When a C atom (in C12H15HfS; bonded to 3 C and Hf; one of 2 alike) of the adsorbed product of the step O-Hf(MeCp)2(OMe)* + H2S → O-Hf(MeCp)2(SH)* + MeOH (earlier: Hf(MeCp)2Me(OMe) binds at O-H and loses Me as CH4) on (101) surface of α-cristobalite SiO2 with a single-silanol density of 4.9 nm⁻² (adsorbed at a surface density of 0.61 × 10¹⁴ per cm²) is calculated with r2SCAN ΔSCF on r2SCAN+rVV10 geometries (remark: not checked against measurements; the product may have lower forms), the core-level C 1s binding-energy shift (relative to C bonded to 3 C and Hf in gaseous Hf(MeCp)2Me(OMe)) is 0.31 eV, the initial-state part of the C 1s shift (relative to C bonded to 3 C and Hf in gaseous Hf(MeCp)2Me(OMe)) is 0.88 eV and the final-state (screening) part of the C 1s shift (relative to C bonded to 3 C and Hf in gaseous Hf(MeCp)2Me(OMe)) is -0.57 eV.

We ran r2SCAN ΔSCF on r2SCAN+rVV10 geometries on a C atom (in C11H24N3Zr, which has no bond to the surface; bonded to 3 H and N; C-N 1.44 Å) of reacted ZrCp(NMe2)3 (turned into C11H24N3Zr (with H from the slab, with no bond to the surface)) on Ru(0001) fully covered with fcc-site H (adsorbed at a surface density of 0.99 × 10¹⁴ per cm²) (remark: not checked against measurements; other products may be lower; the hole is probably overscreened in this small cell; a charge-transfer final state, so the main line may lie higher) and found that its C 1s binding energy shift relative to C bonded to 3 H and N in gas-phase CpZr(NMe2)3, with the work function of the adsorbate-free surface added is 0.63 eV and its final-state (screening) part of the C 1s shift (relative to C bonded to 3 H and N in gaseous ZrCp(NMe2)3, after adding the adsorbate-free surface's work function) is -1.35 eV.

We ran RPBE ΔSCF on r2SCAN+rVV10 geometries on a C atom (bonded to 3 H and C; C-C 1.50 Å) of intact adsorbed acetone on bare Mo(110) (coverage 0.89 per nm²) (remark: not checked against measurements) and found that its core-level C 1s binding-energy shift (relative to C bonded to 3 H and C in gaseous acetone, after adding the adsorbate-free surface's work function) is -1.93 eV.

When a C atom (in a molecule with no bond to the surface; bonded to 2 H, O and C) of intact adsorbed EtOH on OH/H-terminated Si(100)-(2×1) (one of each per dimer, all OH on the same side of the dimer row) (adsorbed at a surface density of 0.85 × 10¹⁴ per cm²) is calculated with r2SCAN ΔSCF on r2SCAN+rVV10 geometries (remark: not checked against measurements), the core-level C 1s binding-energy shift (relative to C bonded to 2 H, O and C in gaseous EtOH) is -1.47 eV, the initial-state part of the C 1s shift (relative to C bonded to 2 H, O and C in gaseous EtOH) is 0.08 eV and the final-state (screening) part of the C 1s shift (relative to C bonded to 2 H, O and C in gaseous EtOH) is -1.55 eV.